Computed values

DFT (r2SCAN) gives the (100) Cu3VO6 surface (space group Cmc21, no. 36) (atoms: as cut, against: InP) an E_vac − E_VBM (semilocal DFT) of 5.93 eV, an E_vac − E_CBM (semilocal DFT) of 5.19 eV, a semilocal CBO vs. InP of -0.85 eV, a hole barrier height Φ_h from InP (semilocal DFT) of 0.57 eV and a minimum band offset relative to InP (semilocal DFT) of -0.85 eV.